Computed values

Hf3GeO8 (Pmmm) / WC / calculated smallest direct gap 1.531 eV